Q: What does MACE-MPA-0+D3(BJ) (machine-learned potential) give for Ga2PSb (R3m)?
A: The lowest optical phonon at the zone centre (negative if imaginary) is 37.85 cm⁻¹.

Q: What does GGA-PBEsol give for chalcopyrite CuGaTe2 (+3% uniaxial strain along [100], other dimensions held)?
A: The lowest optical phonon at the zone centre (negative if imaginary) is 57.91 cm⁻¹.

Task: estimate the r2SCAN+D3(BJ) result for BiSbSe2Te (P21/m) (at 1 GPa).
Answer: lowest optical phonon at the zone centre (negative if imaginary) 39.95 cm⁻¹

Task: estimate the r2SCAN meta-GGA result for Ta2V2WMn (P4mm).
Answer: lowest optical phonon at the zone centre (negative if imaginary) 60.96 cm⁻¹

Q: What does GGA-PBEsol give for BaScSb (P4/nmm)?
A: The lowest optical phonon at the zone centre (negative if imaginary) is 55.21 cm⁻¹.

Q: What does PET-OMat-S (machine-learned potential) give for ZrRuNiZn (Pmmm)?
A: The lowest optical phonon at the zone centre (negative if imaginary) is 138.4 cm⁻¹.

Task: estimate the PET-OMat-S (machine-learned potential) result for CsAcSeTe (R3m) (-1.6% uniaxial strain along [0001]).
Answer: lowest optical phonon at the zone centre (negative if imaginary) 46.31 cm⁻¹

Q: What does MACE-MPA-0 (machine-learned potential) give for Ba2PtCuN (P4/mmm)?
A: The lowest optical phonon at the zone centre (negative if imaginary) is 39.80 cm⁻¹.

Q: What does SevenNet-0 (machine-learned potential) give for Ir2PdLi3 (Cmmm) (on the lattice of Ir2PdZn3)?
A: The lowest optical phonon at the zone centre (negative if imaginary) is 37.67 cm⁻¹.

Task: estimate the PET-OMat-S (machine-learned potential) result for Cd2HgSeTe2 (Cm).
Answer: lowest optical phonon at the zone centre (negative if imaginary) 27.04 cm⁻¹

Q: What does GFN1-xTB (tight binding) give for Mo3S3Se2Te (P3m1) (remark: doubtful: it relaxed to a cell whose proportions differ from the given one's by over 8%)?
A: The lowest optical phonon at the zone centre (negative if imaginary) is 24.36 cm⁻¹.

Task: estimate the GGA-PBEsol result for CuF3 (P6322) (-3% biaxial strain in the (10-10) plane).
Answer: lowest optical phonon at the zone centre (negative if imaginary) 159.4 cm⁻¹